HoPt2Si (Pnma) | r2SCAN (remark: 4f moments left out) | net magnetic moment 0.00 μB per atom
Ba3Y2WO9 (Immm) | r2SCAN | net magnetic moment 0.00 μB per atom
MgZnGa (Pnma) | r2SCAN | net magnetic moment 0.00 μB per atom
gallium sesquisulfide (R-3m) | HSE06+D3 | net magnetic moment 0.00 μB per atom
LaGa2Al2 (I4/mmm) | r2SCAN | net magnetic moment 0.00 μB per atom
CuAsTe (Pnma) | PBEsol | net magnetic moment 0.00 μB per atom
W23TcN48 (C222) | r2SCANh | net magnetic moment 0.00 μB per atom
LiMg2Ag2 (Cmcm) | r2SCAN | net magnetic moment 0.00 μB per atom
CaIn5O8 (F-43m) | r2SCAN | net magnetic moment 0.00 μB per atom
TiTaC2 (P4/mmm) | r2SCAN | net magnetic moment 0.00 μB per atom
Ge3TeSe2 (P3m1) | HSEsol | net magnetic moment 0.00 μB per atom
CaRhIn (Pnma) | r2SCAN | net magnetic moment 0.00 μB per atom
magnesium hexafluorogermanate (R-3) | r2SCAN+rVV10 | net magnetic moment 0.00 μB per atom
NaLiTe (Pnma) | HSE06+D3 | net magnetic moment 0.00 μB per atom
Er4GeTe3 (Pm-3m) | r2SCAN+rVV10 (remark: 4f moments left out) | net magnetic moment 0.00 μB per atom
CoAl4 (Imma) | r2SCAN | net magnetic moment 0.00 μB per atom